{"formula": "ilmenite-type TiSnO3", "sg": "R-3", "xc": "r2SCAN+rVV10", "¹¹⁹Sn quadrupole splitting [mm/s]": 1.71}
{"formula": "Hf2MoB2", "sg": "P4/mbm, #127", "xc": "DFT-PBEsol", "PBEsol temperature derivative of pressure at constant volume and 300 K [MPa/K]": 3.82}
{"formula": "BaThN2", "sg": "P63/mmc, #194", "xc": "hybrid DFT (HSE06)", "theoretical bandgap [eV]": 1.23}
{"formula": "PbLaOF3", "sg": "R3m, #160", "xc": "DFT (r2SCAN)", "cell volume per atom [Å³ per atom]": 16.6}